Computed values

1. Sc3CuZn2CdSi2 [Amm2]: r2SCAN volume 17.0 Å³/atom
2. Ba3SiO [Imma]: LDA volume 29.0 Å³/atom